[LAK ΔSCF on r2SCAN geometries] reduced-density amorphous InGaZnO₄ (ρ = 5.24 g cm⁻³), O atom (neighbours Ga at 1.81 Å (which has 4 O), Zn at 1.93 Å (4 O), In at 2.04 Å (5 O)), defect-free, melt-quenched sample 5 (remark: not checked against measurements; a learned potential made the glass): O 1s XPS binding energy shift vs. the mean over O atoms in the defect-free film = -0.53 eV
[HSE06 ΔSCF] Al₂O₃/GaN(0001) interface, O atom (bonded to 3 Al at 1.73 to 1.89 Å; 2.2 Å from the defect's centre; 3.0 Å into the amorphous Al2O3 from the interface at the Ga face (0001) of GaN) at an O vacancy (charge 0; 3.6 Å into the amorphous Al2O3 from the interface at the Ga face (0001) of GaN) in a stack (remark: atoms' shifts narrowly missed their lab check; one small model of the interface; the glass has partly ordered): ΔEB(O 1s) referenced to the average line position inside the a-Al₂O₃ layer without the defect = -0.70 eV
[PBEsol ΔSCF on r2SCAN geometries] tetragonal GeO₂, O vacancy complexed with a Si atom occupying a Ge lattice site, charge 0, atom: O with 1 Si at 1.67 Å and 2 Ge at 1.90 Å, 1.7 Å from the defect (remark: such values missed their lab check): EB(O 1s) − EB(O 1s, perfect crystal) = 0.70 eV
[r2SCAN ΔSCF] amorphous ternary oxide containing indium and zinc in a mole ratio of 1 to 2, O atom (neighbours Zn at 2.09 Å (which has 4 O), In at 2.12 Å (5 O), Zn at 2.12 Å (4 O), In at 2.14 Å (6 O); 2.45 Å from the defect) at an O vacancy holding one H (charge +1; as H on metal; the missing O was bonded to 1 In and 2 Zn; nearest metals Zn at 1.9 Å, In at 2.0 Å, Zn at 2.0 Å, In at 3.2 Å and Zn at 3.3 Å) (remark: not checked against measurements; a learned potential made the glass; without the cell's charged background, about 0.2 eV higher per unit of positive charge): O 1s XPS binding energy shift vs. the mean over O atoms in the defect-free film = 0.24 eV
[HSE06 ΔSCF on r2SCAN geometries] a-InGaZnO (In:Ga:Zn = 2:1:1), O atom (neighbours Ga at 1.82 Å (which has 4 O), In at 2.19 Å (6 O), In at 2.34 Å (6 O), In at 2.35 Å (5 O)), defect-free, melt-quenched sample 4 (remark: not checked against measurements; a learned potential made the glass): O 1s XPS binding energy shift vs. the mean over O atoms in the defect-free film = -0.18 eV
[r2SCAN ΔSCF on r2SCAN+rVV10 geometries] β-Si₃N₄ (0001) with surface densities of 6.0 nm⁻² for NH₂ and 6.0 nm⁻² for NH, O atom (in C5MoO5; bonded to C; 2.7 Å above the adsorbate-free surface's top heavy atom; one of 4 alike) of the adsorbed product of the step Mo(CO)6 → Mo(CO)5* + CO, coverage = 0.67/nm2 (remark: not checked against measurements; the product may have lower forms): core-level O 1s binding-energy shift (relative to O bonded to C in gaseous hexacarbonylmolybdenum) = -2.49 eV, initial-state part of the O 1s shift (relative to O bonded to C in gaseous hexacarbonylmolybdenum) = -1.56 eV, final-state (screening) part of the O 1s shift (relative to O bonded to C in gaseous hexacarbonylmolybdenum) = -0.93 eV
[r2SCAN ΔSCF] a-InGaZnO (In:Ga:Zn = 2:2:1), O atom (neighbours Ga at 1.92 Å (which has 4 O), In at 2.15 Å (6 O), In at 2.36 Å (6 O), In at 2.39 Å (6 O); 2.35 Å from the defect) at interstitial H (charge -1; as H on metal; nearest metals Ga at 1.5 Å, Ga at 2.5 Å, In at 2.6 Å, In at 3.0 Å and In at 3.1 Å) (remark: not checked against measurements; a learned potential made the glass; usually not the lowest form at this charge; includes a lasting rearrangement of the glass; without the cell's charged background, about 0.2 eV higher per unit of positive charge): O 1s XPS binding energy shift vs. the mean over O atoms in the defect-free film = -0.23 eV
[PBEsol ΔSCF on r2SCAN geometries] monoclinic HfO2 (P21/c), interstitial Au, charge +1, atom: O with 1 Au at 2.07 Å and 3 Hf at 2.15 to 2.22 Å, 2.1 Å from the defect (remark: such values missed their lab check): O 1s binding energy shift with respect to the corresponding site in the pristine bulk = 0.74 eV, O 1s core-level shift with respect to the site-averaged pristine bulk value = 0.51 eV
[LAK ΔSCF on r2SCAN geometries] a-InGaZnO (In:Ga:Zn = 1:3:2), O atom (neighbours Zn at 1.98 Å (which has 4 O), Ga at 2.04 Å (5 O), In at 2.20 Å (5 O), Zn at 2.20 Å (5 O); 2.57 Å from the defect) at interstitial H (charge -1; as H on metal; nearest metals Zn at 1.8 Å, In at 1.8 Å, Ga at 2.6 Å, Zn at 2.9 Å and Zn at 3.0 Å) (remark: not checked against measurements; a learned potential made the glass; usually not the lowest form at this charge; without the cell's charged background, about 0.2 eV higher per unit of positive charge): O 1s XPS binding energy shift vs. the mean over O atoms in the defect-free film = -1.10 eV
[r2SCAN ΔSCF] amorphous Ga-Zn oxide (Ga:Zn = 5:1), O atom (neighbours Ga at 1.82 Å (which has 4 O), Ga at 1.91 Å (4 O), Ga at 2.06 Å (6 O); 2.67 Å from the defect) at an O vacancy (charge 0; the missing O was bonded to 3 Ga; nearest metals Ga at 1.6 Å, Ga at 1.6 Å, Ga at 2.3 Å, Ga at 3.3 Å and Ga at 3.7 Å) (remark: not checked against measurements; a learned potential made the glass): O 1s XPS binding energy shift vs. the mean over O atoms in the defect-free film = -0.10 eV
[r2SCAN ΔSCF on HSE06 geometries] Al2O3 on 4H-SiC(0001), O atom (bonded to 1 Si at 1.65 Å and 1 Al at 1.93 Å with an angle of 124°; 0.9 Å into the amorphous Al2O3 from the interface at the Si face (0001) of 4H-SiC) in a stack (remark: atoms' shifts narrowly missed their lab check; one small model of the interface): O 1s binding energy shift relative to the average inside the amorphous Al₂O₃ = -1.47 eV
[HSE06 ΔSCF on r2SCAN geometries] monoclinic Ga₂O₃, P atom occupying an O lattice site, charge -1, on the O site with 3 Ga at 1.84 to 1.94 Å, atom: O with 4 Ga at 1.89 to 2.13 Å, 2.8 Å from the defect (remark: such values missed their lab check): O 1s binding energy shift with respect to the corresponding site in the pristine bulk = -0.90 eV, O 1s core-level shift with respect to the site-averaged pristine bulk value = -0.80 eV
[HSE06 ΔSCF on r2SCAN geometries] amorphous In-Ga-Zn oxide (In:Ga:Zn = 10:1:1), O atom (of a hydroxyl; neighbours In at 2.16 Å (which has 6 O), In at 2.16 Å (6 O), Zn at 2.39 Å (5 O); H at 0.985 Å; 0.98 Å from the defect) at interstitial H (charge +1; as a hydroxyl; nearest metals Zn at 2.2 Å, In at 2.5 Å, In at 2.6 Å, In at 2.7 Å and In at 2.9 Å) (remark: a learned potential made the glass; without the cell's charged background, about 0.2 eV higher per unit of positive charge): O 1s XPS binding energy shift vs. the mean over O atoms in the defect-free film = 0.98 eV
[HSE06 ΔSCF on r2SCAN geometries] a-InGaZnO (In:Ga:Zn = 5:1:6), hydroxyl's O at interstitial H (charge -1; with two electrons trapped on metals) (remark: a learned potential made the glass; without the cell's charged background, about 0.2 eV higher per unit of positive charge; most sites may ionize in a larger cell; some sites aren't minima in HSE06; most sites include a lasting rearrangement of the glass; most sites are probably less stable than at charge +1): ΔEB(O 1s) relative to the O average in the defect-free film (mean of 16 sites) = 1.10 eV, Eb(O 1s, lowest of 16 sites) − Eb(O 1s, defect-free film mean) = 0.28 eV, O 1s BE shift vs. the defect-free film's O mean (highest of 16 sites) = 2.45 eV, site-averaged oxygen 1s core-electron binding energy shift (ΔCEBE) for the 4 sites bonded to 2 indium and 1 zinc atoms, relative to the oxygen mean in the defect-free film = 1.28 eV, site-averaged oxygen 1s core-electron binding energy shift (ΔCEBE) for the 5 sites bonded to 1 indium and 1 zinc atoms, relative to the oxygen mean in the defect-free film = 0.53 eV, site-averaged oxygen 1s core-electron binding energy shift (ΔCEBE) for the 4 sites bonded to 1 indium and 2 zinc atoms, relative to the oxygen mean in the defect-free film = 1.73 eV
[PBEsol ΔSCF on r2SCAN+rVV10 geometries] CH₃-functionalized a-SiO₂ with 4.1 Si-CH₃ sites per nm², O atom (in C5H8O2; bonded to C, and to Si of the surface) of reacted acetylacetone (enol) (turned into C6H11O2 (with CH3 from the slab, on Si)), coverage = 0.69/nm2 (remark: not checked against measurements; one small patch, and a learned potential made the glass; other products may be lower): core-level shift (CLS) of O 1s with respect to O bound to C in the free acetylacetone molecule = 0.29 eV
[r2SCAN ΔSCF on HSE06 geometries] all-amorphous SiO₂-on-InGaZnO₄ stack, O atom (bonded to 1 Si at 1.61 Å and 1 In at 2.00 Å with an angle of 132°; 1.8 Å from the defect's centre; 0.9 Å into the amorphous SiO2 from the interface) at an O vacancy with added 2 H (charge +2; 1.0 Å into the amorphous SiO2 from the interface) in a stack (remark: atoms' shifts narrowly missed their lab check; one small model of the interface; includes a wider rearrangement of the stack; includes this model's interface dipole): ΔEB(O 1s) referenced to the average line position inside the a-InGaZnO₄ layer without the defect = 1.37 eV
[r2SCAN ΔSCF on r2SCAN+rVV10 geometries] chlorine-passivated Si(100)-2×1 surface with a single Cl on every dimer atom, O atom (in O2S; bonded to S) of reacted SO2 (inserted into a surface Si-Si bond), coverage = 0.85/nm2 (remark: not checked against measurements; other products may be lower): O 1s core-level shift (CLS) from the line of O bound to S in gas-phase SO₂ = -3.51 eV, initial-state contribution to the O 1s core-level shift relative to O bonded to S in gas-phase SO₂ = -0.70 eV, screening contribution to the O 1s binding energy shift with respect to O bound to S in gaseous SO₂ = -2.81 eV
[HSE06 ΔSCF on r2SCAN geometries] amorphous ternary oxide containing indium and gallium in a mole ratio of 2 to 1, O atom (of a hydroxyl; neighbours Ga at 1.97 Å (which has 4 O), In at 2.32 Å (4 O), In at 2.41 Å (6 O); H at 1.006 Å; 1.01 Å from the defect) at interstitial H (charge -1; as a hydroxyl; nearest metals Ga at 2.4 Å, In at 2.4 Å, Ga at 2.4 Å, In at 2.7 Å and Ga at 2.7 Å) (remark: a learned potential made the glass; the structure isn't a minimum in HSE06; metals trap two of the electrons, and in HSE06 such forms are almost never as stable as charge +1; without the cell's charged background, about 0.2 eV higher per unit of positive charge): O 1s XPS binding energy shift vs. the mean over O atoms in the defect-free film = 2.01 eV
[PBEsol ΔSCF on HSE06 geometries] all-amorphous Al₂O₃-on-InGa₃Zn₂O₈ stack, O atom (bonded to 1 H at 0.97 Å, 1 Ga at 1.86 Å and 1 In at 2.31 Å; bonded to the added H; 3.8 Å into the amorphous InGa3Zn2O8 from the interface) at a Ga vacancy with added 2 H (charge -1; 2.4 Å into the amorphous InGa3Zn2O8 from the interface) in a stack (remark: atoms' shifts narrowly missed their lab check; one small model of the interface; includes a wider rearrangement of the stack): O 1s chemical shift relative to the same atom in the absence of the defect = 0.80 eV, O 1s ΔBE, initial-state part (with defect minus without, same atom) = 0.06 eV, final-state contribution to the O 1s core-level shift relative to the same atom without the defect = 0.74 eV
[r2SCAN ΔSCF on HSE06 geometries] SiO₂/Si(001) (biaxial strain: 1.5%, compressive), O atom (bonded to 2 Si at 1.63 to 1.69 Å with an angle of 117°; 3.3 Å from the defect's centre; 0.5 Å into the Si from the interface) at a Si dangling bond (backed by three Si, a model of the Pb1 centre) (charge 0; spin moment 1 μB; 1.0 Å into the Si from the interface) in a stack (remark: atoms' shifts narrowly missed their lab check; one small model of the interface; the mean of any spin-split line; includes this model's interface dipole): ΔEB(O 1s) referenced to the average line position inside the a-SiO₂ layer without the defect = -1.64 eV
[r2SCAN ΔSCF on r2SCAN+rVV10 geometries] clean RuAl(110) slab, O atom (bonded to Al and 2 Ru of the surface) of reacted N2O (split into N2 (on Ru) and O (on Al and Ru)), coverage = 1.00/nm2 (remark: not checked against measurements; other products may be lower): O 1s BE shift (after adding the work function of the surface without adsorbates, reference: O attached to N in N₂O vapor) = -7.22 eV, O 1s initial-state shift vs. N-bound O in N₂O(g), adsorbate-free surface work function added = -2.03 eV, final-state relaxation contribution to the O 1s chemical shift from oxygen bonded to nitrogen in the free N₂O molecule, vacuum-referenced by adding the adsorbate-free surface's work function = -5.19 eV
[PBEsol ΔSCF on r2SCAN geometries] monoclinic ordered Hf₀.₅Zr₀.₅O₂ (Pc), Al atom occupying a Zr lattice site complexed with an Al atom occupying a Hf lattice site, polar orthorhombic phase, Hf and Zr in alternate (001) planes, charge -2, atom: O with 1 Al at 1.88 Å, 1 Zr at 2.03 Å and 1 Hf at 2.15 Å, 1.9 Å from the defect (remark: such values missed their lab check): O 1s binding energy shift with respect to the corresponding site in the pristine bulk = -1.00 eV, O 1s core-level shift with respect to the site-averaged pristine bulk value = -0.78 eV
[r2SCAN ΔSCF on r2SCAN+rVV10 geometries] Ir(111)-(2×2) with 0.25 ML of O in fcc sites, O atom (bonded to H and O, and to Ir of the surface; donating an H bond to O) of intact adsorbed H2O2, coverage = 0.98/nm2 (remark: not checked against measurements; at best metastable, as a reacted form is lower): O 1s binding energy shift vs. O bound to H and O in gaseous H₂O₂, after adding the work function of the adsorbate-free surface = -1.95 eV, initial-state part of the O 1s shift (relative to O bonded to H and O in gaseous H2O2, after adding the adsorbate-free surface's work function) = 2.40 eV, final-state (screening) part of the O 1s shift (relative to O bonded to H and O in gaseous H2O2, after adding the adsorbate-free surface's work function) = -4.35 eV
[LAK ΔSCF on r2SCAN geometries] a-InGaZnO (In:Ga:Zn = 1:2:1), O atom (of a hydroxyl; neighbours Ga at 1.87 Å (which has 4 O), In at 2.21 Å (6 O), Zn at 2.30 Å (5 O); H at 0.977 Å; 0.98 Å from the defect) at interstitial H (charge +1; as a hydroxyl; nearest metals Ga at 2.4 Å, Zn at 2.7 Å, In at 2.7 Å, Ga at 2.8 Å and In at 3.0 Å) (remark: a learned potential made the glass; without the cell's charged background, about 0.2 eV higher per unit of positive charge): O 1s XPS binding energy shift vs. the mean over O atoms in the defect-free film = 2.46 eV
[r2SCAN ΔSCF on r2SCAN+rVV10 geometries] 4H-SiC(0001) with a monolayer of OH (one on each top Si site), O atom (bonded to O of the surface; accepting 2 H bonds from O) of adsorbed atomic O, coverage = 1.02/nm2 (remark: not checked against measurements; an idealized termination; at best metastable, as a reacted form is lower; less sure, as electrons probably drifted into a level that the hole pulls down): O 1s XPS peak shift in binding energy, referenced to O with 2 bonded H neighbours in H₂O vapour = -3.63 eV, final-state contribution to the O 1s core-level shift relative to O bonded to 2 H in gas-phase H₂O = -3.87 eV
[PBEsol ΔSCF on r2SCAN geometries] α-Al₂O₃, Ru atom occupying an Al lattice site, charge -1, atom: O with 3 Al at 1.80 to 1.92 Å and 1 Ru at 2.07 Å, 2.1 Å from the defect (remark: such values missed their lab check): EB(O 1s) − EB(O 1s, perfect crystal) = -0.88 eV
[r2SCAN ΔSCF on HSE06 geometries] all-amorphous HfO₂-on-SiO₂ stack, O atom (bonded to 2 Si at 1.70 to 1.74 Å and 1 Hf at 2.27 Å; 3.7 Å from the defect's centre; 0.1 Å into the amorphous HfO2 from the interface) at an O vacancy (charge +2; 3.1 Å into the amorphous SiO2 from the interface) in a stack (remark: atoms' shifts narrowly missed their lab check; one small model of the interface; includes a wider rearrangement of the stack): ΔEB(O 1s) referenced to the average line position inside the a-HfO₂ layer without the defect = 2.65 eV
[HSE06 ΔSCF on r2SCAN geometries] amorphous ternary oxide containing indium and gallium in a mole ratio of 3 to 1, O atom (neighbours Ga at 1.84 Å (which has 4 O), In at 2.08 Å (5 O), In at 2.13 Å (5 O); 2.16 Å from the defect) at an O vacancy (charge +2; the missing O was bonded to 4 In; nearest metals In at 2.3 Å, In at 2.3 Å, In at 2.5 Å, In at 3.0 Å and In at 3.2 Å) (remark: not checked against measurements; a learned potential made the glass; includes a lasting rearrangement of the glass; without the cell's charged background, about 0.2 eV higher per unit of positive charge): O 1s XPS binding energy shift vs. the mean over O atoms in the defect-free film = 0.86 eV
[HSE06 ΔSCF on r2SCAN geometries] rutile SnO2 (P42/mnm), F on O's site next to a vacancy of O, charge +1, atom: O with 3 Sn at 2.04 to 2.09 Å, 2.8 Å from the defect (remark: such values missed their lab check): EB(O 1s) − EB(O 1s, perfect crystal) = 0.46 eV
[r2SCAN ΔSCF on HSE06 geometries] HfO₂ film on the Si(001) substrate, O atom (bonded to 2 Si at 1.62 to 1.70 Å with an angle of 165°; 1.7 Å from the defect's centre; 0.1 Å into the Si from the interface) at a Si dangling bond (backed by two Si and one O) (charge -1; 0.3 Å into the Si from the interface) in a stack (remark: atoms' shifts narrowly missed their lab check; one small model of the interface): O 1s chemical shift relative to the same atom in the absence of the defect = -0.88 eV
[PBEsol ΔSCF on r2SCAN geometries] TaN(001)/a-HfO₂/TaN(001) stack, O atom (bonded to 3 Hf at 2.07 to 2.21 Å; 4.2 Å into the amorphous HfO2 from the electrode's outer plane) in a stack (remark: atoms' shifts narrowly missed their lab check; one small model of the interface; the shift's zero is unsure by a few tenths of an eV): ΔEB(O 1s) relative to the a-HfO₂ average taken 3–5.5 Å from the metal electrode = 0.05 eV, initial-state part of the O 1s XPS chemical shift, measured from the mean peak position 3–5.5 Å away from the metal in the amorphous HfO₂ = 0.02 eV, O 1s binding-energy shift due to final-state effects (reference: average line in amorphous HfO₂, 3 to 5.5 Å from the metal) = 0.03 eV
[r2SCAN ΔSCF] amorphous In-Ga-Zn oxide (In:Ga:Zn = 5:1:3), O atom (neighbours Ga at 1.84 Å (which has 4 O), Zn at 1.94 Å (4 O), In at 2.08 Å (5 O); 3.46 Å from the defect) at an O vacancy (charge +2; the missing O was bonded to 3 In and 1 Zn; nearest metals Zn at 2.1 Å, In at 2.5 Å, In at 2.8 Å, In at 2.9 Å and Zn at 3.2 Å) (remark: not checked against measurements; a learned potential made the glass; includes a lasting rearrangement of the glass; without the cell's charged background, about 0.2 eV higher per unit of positive charge): O 1s XPS binding energy shift vs. the mean over O atoms in the defect-free film = 0.61 eV